Calculated properties

compound, space group, theory, result
IrPdPt₂, "P4/mmm, No. 123", DFT-r2SCAN, interband ε2 (0.5 eV) 195; interband ε2 (0.75 eV) 108; interband ε2 (1 eV) 73; interband ε2 (1.25 eV) 47; interband ε2 (1.5 eV) 35; interband ε2 (2 eV) 25
Sc₃Ir₂Ga₄, "C2/m, No. 12", DFT-r2SCAN, elastic constant (C44) 48.2 GPa; elastic constant (C55) 79.5 GPa; elastic constant (C66) 59.5 GPa; elastic constant (C15) -22.2 GPa; elastic constant (C25) -34.7 GPa; elastic constant (C35) -5.7 GPa